rev-vdW-DF2//r2SCAN+rVV10 gives dicarbonyl(methylcyclopentadienyl)(nitrosyl)molybdenum adsorbed on a full inhibitor layer of bis(dimethylamino)dimethylsilane (bound by SiMe2(NMe2)2 → SiC4H12N* + C2H6N*; 1.1 per nm²) on clean TiN (100) facet (1.78 nm² cell) (remark: not checked against measurements; it binds more strongly between the inhibitors) a molecular adsorption energy (negative if bound) of -0.97 eV.

r2SCAN+rVV10 gives tetrakis(dimethylamido)hafnium adsorbed on a full inhibitor layer of trimethoxy(propyl)silane (bound by Si(nPr)(OMe)3 → SiC5H13O2* + CH3O*; 1.3 per nm²) on bare C54-TiSi2(001) (1.57 nm² cell) (remark: not checked against measurements; the slab has a lower form) a molecular adsorption energy (negative if bound) of -0.79 eV.

r2SCAN+rVV10 predicts that tricarbonyl(trimethylenemethane)ruthenium adsorbed on a full inhibitor layer of butanethiol (bound by BuSH → C4H9* + S* + ½ H2; 2.7 per nm²) on bare tungsten(110) (1.48 nm² cell) (remark: not checked against measurements) has a molecular adsorption energy (negative if bound) of -0.60 eV.

optB88-vdW//r2SCAN+rVV10 predicts that phenol adsorbed on OH-terminated amorphous SiO₂ (4.1 OH nm⁻²) (1.45 nm² cell) (remark: not checked against measurements; one patch of a glass that a learned potential made; the reference surface relaxed to a lower form; the slab has a lower form) has a molecular adsorption energy (negative if bound) of -1.32 eV.

rev-vdW-DF2//r2SCAN+rVV10 gives acetone adsorbed on bare molybdenum(110) (1.12 nm² cell) (remark: this method missed its lab check on desorption; the adsorbed molecule has a nearly broken bond) a molecular adsorption energy (negative if bound) of -1.91 eV.

r2SCAN+rVV10 predicts that RuO4 adsorbed on Si-H/NH-terminated β-Si₃N₄(0001) (6.0 and 6.0 nm⁻², respectively) (1.50 nm² cell) (remark: not checked against measurements; an electron probably moves on adsorption) has a molecular adsorption energy (negative if bound) of -0.55 eV.

optB88-vdW//r2SCAN+rVV10 gives pentakis(dimethylamido)tantalum adsorbed on OH-terminated amorphous HfO₂ (6.7 OH nm⁻²) (1.19 nm² cell) (remark: not checked against measurements; a lower, reacted state exists; one patch of a glass that a learned potential made) a molecular adsorption energy (negative if bound) of -1.41 eV.

r2SCAN+rVV10 predicts that benzaldehyde adsorbed on bare Ru(0001) (1.01 nm² cell) has a molecular adsorption energy (negative if bound) of -3.85 eV.